DFT results

crystal; case; method; remark; smallest-magnitude principal component of A(⁸⁹Y) [MHz]; intermediate-magnitude principal component of A(⁸⁹Y) [MHz]; largest-magnitude principal value of the ⁸⁹Y hyperfine tensor [MHz]
cubic yttria; F dopant on an O site complexed with a F dopant on an O site, charge -1, spin 1/2, about C1 symmetry, nucleus: Y with 6 O at 2.25 to 2.37 Å, 3.65 Å from the atom with the most spin; DFT-HSE06; "hardly checked against measurements for such a metal; the orbital term is left out, and may be large; the isotropic part lacks core polarization"; -15.0; -15.9; -24.6